According to r2SCAN with half a core hole, an O atom (neighbours Zn at 1.91 Å (which has 4 O), In at 2.05 Å (4 O), In at 2.25 Å (6 O), In at 2.52 Å (6 O)) in low-density a-InGaZnO$_4$ model with ρ = 5.53 g·cm⁻³ (defect-free, melt-quenched sample 6, broadened by 1 eV, energy scale aligned to the experimental peak of ZnO) (remark: such values missed their lab check; a learned potential made the glass) has an onset of the O K-edge absorption (where the cross-section reaches 0.25 Mb) of 531.27 eV, a centroid of the O K-edge absorption (over 528 to 548 eV) of 538.64 eV, a peak energy of the O K-edge absorption (1st of 5 peaks) of 533.3 eV, a peak energy of the O K-edge absorption (2nd of 5 peaks) of 535.1 eV, a peak energy of the O K-edge absorption (3rd of 5 peaks) of 537.2 eV and a peak energy of the O K-edge absorption (4th of 5 peaks) of 541.6 eV.